Computed values

A Zn atom (neighbours O at 1.92, 1.93, 1.99 and 2.01 Å; nearest metal Zn at 3.00 Å; 4.71 Å from the defect) at an O vacancy holding one H (charge 0; as H on metal; the missing O was bonded to 3 In and 1 Ga; nearest metals Ga at 1.9 Å, In at 2.3 Å, In at 2.5 Å, In at 2.8 Å and In at 2.9 Å) in InGaZnO$_{4}$ in a low-density amorphous state at 5.53 g/cm³ was studied in r²SCAN (remark: a learned potential made the glass; this form is never the stable one in HSE06), where its atomic s spin population ρ$_{s}$ in the PAW sphere equals -0.001 electrons, its α minus β p-electron population in the atom's PAW sphere equals -0.002 electrons and its on-site d spin population (PAW sphere) equals 0.002 electrons.